First-principles data

Calculations on a (30-2)-oriented TaOI2Br surface in C2/m with r2SCAN+rVV10 yield a surface formation energy of 0.14 J m-2.